Simulation summary

LDA run on HfTaC2 [P-3m1] finished: electronic DOS in a window of about ±0.2 eV centered on the Fermi energy = 0.293 states/eV per atom, average band velocity magnitude at E_F = 5.885 10⁵ m/s
WC run on hcp Cd, pressure: 1 GPa finished: electronic DOS in a window of about ±0.2 eV centered on the Fermi energy = 0.222 states/eV per atom, average band velocity magnitude at E_F = 14.18 10⁵ m/s
PBE run on CsCl-type AlIr (remark: doubtful) finished: electronic DOS in a window of about ±0.2 eV centered on the Fermi energy = 0.288 states/eV per atom, average band velocity magnitude at E_F = 4.367 10⁵ m/s
PBEsol run on MgLi [P-6m2], at the lattice parameters of LiPt finished: electronic DOS in a window of about ±0.2 eV centered on the Fermi energy = 0.422 states/eV per atom, average band velocity magnitude at E_F = 7.454 10⁵ m/s
optB88-vdW run on D022 Ga3Ta finished: electronic DOS in a window of about ±0.2 eV centered on the Fermi energy = 0.242 states/eV per atom, average band velocity magnitude at E_F = 3.762 10⁵ m/s
PBE run on ZrC2 [P6/mmm], at the lattice parameters of ZrB2 finished: electronic DOS in a window of about ±0.2 eV centered on the Fermi energy = 0.323 states/eV per atom, average band velocity magnitude at E_F = 8.118 10⁵ m/s
PBE+D3(BJ) run on rock-salt LaS [Fm-3m], +2% biaxial strain in the (001) plane finished: electronic DOS in a window of about ±0.2 eV centered on the Fermi energy = 0.596 states/eV per atom, average band velocity magnitude at E_F = 6.657 10⁵ m/s, E(ε) − E(0) = 12.96 meV/atom, avg. in-plane stress (+ = tension) = 4.152 GPa
WC run on AlCuAu [F-43m] finished: electronic DOS in a window of about ±0.2 eV centered on the Fermi energy = 0.361 states/eV per atom, average band velocity magnitude at E_F = 11.60 10⁵ m/s
LDA run on Al2Ti [Immm], on the lattice of Al2Cu finished: electronic DOS in a window of about ±0.2 eV centered on the Fermi energy = 1.102 states/eV per atom, average band velocity magnitude at E_F = 2.839 10⁵ m/s
r2SCAN run on Ga2Y [P6/mmm], biaxial ε_∥ = +3.6%, (0001) plane finished: electronic DOS in a window of about ±0.2 eV centered on the Fermi energy = 0.400 states/eV per atom, average band velocity magnitude at E_F = 6.887 10⁵ m/s, polarization-averaged intraband plasma energy = 5.092 eV, ω_p (basal plane) = 4.847 eV, ħω_p,c = 5.551 eV, directionally averaged resistivity–mean free path product = 13.74 10⁻¹⁶ Ω m²
r2SCAN run on Ge2SiC [P-4m2] finished: electronic DOS in a window of about ±0.2 eV centered on the Fermi energy = 0.042 states/eV per atom
optB88-vdW run on γ-AlTi [P4/mmm] finished: electronic DOS in a window of about ±0.2 eV centered on the Fermi energy = 0.907 states/eV per atom, average band velocity magnitude at E_F = 3.638 10⁵ m/s, polarization-averaged intraband plasma energy = 4.813 eV, ω_p (basal plane) = 5.020 eV, ħω_p,c = 4.371 eV, directionally averaged resistivity–mean free path product = 8.893 10⁻¹⁶ Ω m²